DFT results

NbNi2Al intermetallic (P63/mmc, hexagonal), substitutional Cd on the Al site (Cd_Al), substitution level 1/8
functional: DFT (r2SCAN)
substitution energy E_sub: 1.99 eV